Calculations on an extra rhodium atom in phosphosilicate glass with a 1:8 P-to-Si ratio (charge state +2, averaged over the lowest-energy site in each cell) with r2SCAN (remark: this method missed its lab check; the glass is a bond-switching model) yield a dNN of Rh of 2.03 angstrom. Calculations on an extra Rh atom in amorphous Ta2O5 (charge +2, mean over cells' lowest sites) with r2SCAN (remark: this method missed its lab check; a learned potential made the glass) yield a dNN of Rh of 1.97 angstrom.